Simulation summary

Q: What does PBEsol give for rhombohedral Co₃RuMoTi (space group R3m)?
A: The lattice constant a is 4.663 Å, the lattice constant c is 11.86 Å, the density is 9.408 g/cm³ and the mean distance to the nearest neighbour is 2.464 Å.

Q: What does r2SCAN give for monoclinic Zn₃LiKO₄ (space group Cm) (biaxially strained by +1% in the (001) plane)?
A: The hole mass (harmonic mean over directions) is 1.038 m_e, the energy relative to the unstrained cell is 0.939 meV/atom and the mean in-plane stress, positive in tension is 1.350 GPa.

Q: What does PBEsol give for rhombohedral PdSrSb₂O₆ (space group R3)?
A: The mean electron mass is 1.15 electron masses.

Task: estimate the HSE06 result for hexagonal NiCaSi₂ (space group P6₃/mmc).
Answer: lowest optical phonon at the zone centre (negative if imaginary) 84.11 cm⁻¹

Task: estimate the PBEsol result for chalcopyrite InLiS₂ (space group I4̄2d).
Answer: mean electron mass 0.29 electron masses

Task: estimate the HSE06 result for rhombohedral CdCaPH (space group R3̄m).
Answer: theoretical smallest direct gap 2.587 eV and hole mass (harmonic mean over directions) 0.284 m_e

Task: estimate the optPBE-vdW result for triclinic C₆H₁₆CoN₁₀O₈ (space group P1̄).
Answer: largest spin moment on one atom 2.638 μB

Task: estimate the HSE06 result for orthorhombic In₂BSbAs₂ (space group Imm2) (uniaxially strained by +0.5% along [100]).
Answer: density of states within about 0.2 eV of the Fermi level 0.044 states/eV per atom